{"compound": "CrMoNi8", "space_group": "P4/m", "method": "hybrid DFT (HSE06)", "mean atomic volume [Å^3/atom]": 10.8}
{"compound": "SiGe", "space_group": "R3", "system": "P = 2.5 GPa", "method": "hybrid DFT (HSE06)", "mean density of states in a window of roughly ±0.2 eV centred on EF [states/eV per atom]": 0.029}
{"compound": "FrNa2I2Br", "space_group": "Cm", "method": "DFT (r2SCAN)", "E_form [eV per atom]": -1.71}
{"compound": "Ni3RhSi8", "space_group": "Pm-3m", "method": "DFT (r2SCAN)", "K0 [GPa]": 171}
{"compound": "NaAgGa2S2Te2", "space_group": "C2", "system": "in the NaAgAl2S2Te2 lattice", "method": "DFT (r2SCAN)", "calculated electronic band gap [eV]": 1.79}
{"compound": "Ca2Li3Ga", "space_group": "Cm", "method": "hybrid DFT (HSE06)", "mean density of states in a window of roughly ±0.2 eV centred on EF [states/eV per atom]": 0.458}
{"compound": "AgBiO2", "space_group": "C2/m", "method": "DFT (r2SCAN)", "mean atomic volume [Å^3/atom]": 18.5}
{"compound": "MgFeF6", "space_group": "R-3", "method": "PBEsol+SOC", "remark": "doubtful: the average over energy may be far from the value at the Fermi level itself, and can even change the other way", "mean density of states in a window of roughly ±0.2 eV centred on EF [states/eV per atom]": 0.620}